First-principles data

Calculations on tetragonal Al4HfIr5 (P4/mmm) with vdW-DF2 yield an energy of formation of -0.96 eV per atom.
Calculations on orthorhombic AsRb (Cmcm) (cell parameters taken from CsAs) with r2SCAN meta-GGA yield a mean distance to the nearest neighbour of 3.124 Å and a mean distance from the Rb site to its 15 nearest neighbours of 4.105 Å.